Simulation summary

Q: What does DD-RSH-CAM give for wurtzite-derived zinc silicon nitride?
A: The calculated band gap is 5.52 eV.

Q: What does r2SCAN+rVV10 give for orthorhombic silicon monotelluride (Cmc21, No. 36) (initial space group Cmc21)?
A: The Hill shear modulus is 18.30 GPa, the modulus of elasticity (Hill average) is 45.17 GPa and the Poisson's ratio (Hill) is 0.234.

Task: estimate the PBEsol+DMFT result for tetragonal CaCoSn (P4/nmm, No. 129).
Answer: largest persistent d-electron local moment in the paramagnet 0.468 μB, largest equal-time local magnetic moment of any d shell 1.439 μB and ratio of the quasiparticle effective mass to the band mass 1.747

Task: estimate the PBEsol+DMFT result for trigonal TiPt3Se6Te2 (P3m1, No. 156).
Answer: largest persistent d-electron local moment in the paramagnet 0.229 μB, largest equal-time local magnetic moment of any d shell 1.472 μB and ratio of the quasiparticle effective mass to the band mass 1.175

Q: What does DFT-PBEsol give for tetragonal Co2PtNi (P4/mmm, No. 123) (-2.4% isotropic strain within the (001) plane)?
A: The volume is 11.4 Å^3/atom.

Q: What does MACE-MPA-0 (machine-learned potential) give for trigonal Au4Ga3Bi3 (P3m1, No. 156) (-0.5% isotropic strain within the (0001) plane)?
A: The volume is 24.1 Å^3/atom.

Q: What does DFT (r2SCAN) give for RbAgSiCl6 (P312)?
A: The onset energy of strong light absorption (abs. coeff. 10/μm) is 5.402 eV, the power reflection coefficient at 589 nm is 7.421 %, the 589 nm refractive index is 1.749, the imaginary refractive index (589 nm) is 0.000, the 193 nm refractive index is 2.035 and the imaginary refractive index (193 nm) is 0.344.

Q: What does DFT-PBEsol give for orthorhombic Nb3VO8 (Pmmm, No. 47) (uniaxial strain ∥ [100]: -0.8%)?
A: The calculated band gap is 0.00 eV.

Q: What does DFT (LDA) give for trigonal Zn3Se2Te (P3m1, No. 156)?
A: The electron effective mass m* is 0.09 m_0.

Task: estimate the DFT (LDA) result for monoclinic Sr2Pd2TeSeO12 (C2, No. 5).
Answer: calculated band gap 1.71 eV

Task: estimate the DFT (r2SCAN) result for CaMnF6 (P312).
Answer: E_form -3.28 eV per atom

Q: What does r2SCAN+D3(BJ) give for WMo3Se8 (P-6m2) (-3% biaxial strain in the (0001) plane) (remark: doubtful)?
A: The harmonic average of the effective mass of holes over crystal directions is 0.702 m_0.

Task: estimate the DFT-PBEsol result for monoclinic V3W6Mo2 (C2/m, No. 12).
Answer: lowest ω_opt(Γ) (< 0 if imaginary) 64.25 1/cm

Task: estimate the hybrid DFT (HSE06) result for orthorhombic YTiNO2 (I212121, No. 24).
Answer: electron effective mass m* 0.74 m_0

Task: estimate the SevenNet-l3i5 (machine-learned potential) result for rhombohedral YScAl2N4 (R3m, No. 160).
Answer: Hill shear modulus 90.19 GPa, modulus of elasticity (Hill average) 234.2 GPa, stiffness matrix element C11 308.1 GPa, stiffness matrix element C12 141.4 GPa, stiffness matrix element C13 100.9 GPa and stiffness matrix element C33 447.4 GPa

Q: What does DFT-PBEsol give for tetragonal AgCu2SbSe4 (I-42m, No. 121)?
A: The volume is 23.5 Å^3/atom.

Q: What does r2SCAN+SOC give for trigonal ReWTe4 (P-3m1, No. 164)?
A: The net magnetization is 0.16 Bohr magnetons per atom.

Q: What does hybrid DFT (HSE06) give for monoclinic Mn3Mg3Se2Te4 (Cm, No. 8)?
A: The net magnetization is 1.25 Bohr magnetons per atom.

Task: estimate the PET-OMat-S (machine-learned potential) result for keatite (silica) (P43212, No. 96) (-4.5% strain along [110], no Poisson relaxation).
Answer: E_strain 13.15 meV atom⁻¹ and tension-positive uniaxial stress -6.152 GPa

Task: estimate the MACE-MPA-0 (machine-learned potential) result for CaMgMn4O10 (Amm2) (remark: not the ground state).
Answer: lowest ω_opt(Γ) (< 0 if imaginary) 55.99 1/cm

Q: What does vdW-DF-cx give for monoclinic zirconium molybdate (C2/m, No. 12) (uniaxial strain ∥ [001]: -1.6%)?
A: The harmonic average of the effective mass of holes over crystal directions is 2.198 m_0.

Task: estimate the hybrid DFT (HSE06) result for tetragonal LiZnCdGaSe4 (I-4, No. 82) ((110)-plane biaxial strain: +2.25%, cell clamped out of plane).
Answer: calculated direct gap E_g,dir 2.320 eV, harmonic average of the effective mass of holes over crystal directions 0.419 m_0, E_strain 8.112 meV atom⁻¹ and direction-averaged in-plane stress σ_ip (positive for tension) 2.235 GPa

Task: estimate the DFT-PBEsol result for PdPt2AgO6 (Cmmm) (+0.8% biaxial strain in the (001) plane).
Answer: power reflection coefficient at 589 nm 41.10 %, 589 nm refractive index 3.706, imaginary refractive index (589 nm) 1.738, 193 nm refractive index 1.555 and imaginary refractive index (193 nm) 1.429

Task: estimate the PET-OMat-S (machine-learned potential) result for anti-CdCl2-type cesium oxide (R-3m, No. 166) (+3% isotropic strain within the (0001) plane).
Answer: E_strain 4.636 meV atom⁻¹ and direction-averaged in-plane stress σ_ip (positive for tension) 0.651 GPa